Simulation summary

SiO₂(101) (α-cristobalite, single SiOH: 4.9 nm⁻²), O atom (in Cl3H2HfO3Si; bonded to H and Hf; accepting an H bond from O; one of 2 alike) of the adsorbed product of the step Hf-O-H* + SiCl4 → Hf-O-SiCl3* + HCl (earlier: HfCl4 binds at O-H and loses Cl as HCl, then H2O replaces the grafted group's Cl with OH, releasing HCl (three times)), adsorbate coverage of 0.61 per nm² by r2SCAN+rVV10 (remark: the product may have lower forms) -> O-H bond distance 0.96 Å, O-Hf bond distance 2.01 Å, hydrogen-bond distance to the H of the donor O–H group 1.86 Å, height z (z = 0 at the top heavy atom of the adsorbate-free surface) 1.5 Å
amorphous InGaZnO4, O atom (of a hydroxyl; neighbours Ga at 2.00 Å (which has 5 O), Zn at 2.04 Å (5 O), In at 2.31 Å (5 O); H at 0.972 Å; 0.97 Å from the defect) at interstitial H (charge -1; as a hydroxyl; nearest metals Ga at 2.3 Å, Ga at 2.4 Å, Zn at 2.4 Å, In at 2.6 Å and Zn at 2.7 Å) by HSE06 on r2SCAN geometries (remark: such values missed their lab check; a learned potential made the glass; it may ionize in a larger cell; metals trap two of the electrons, and in HSE06 such forms are almost never as stable as charge +1; includes a lasting rearrangement of the glass) -> ¹⁷O QCC (C_Q) -6.59 MHz, asymmetry parameter of the nuclear quadrupole interaction 0.30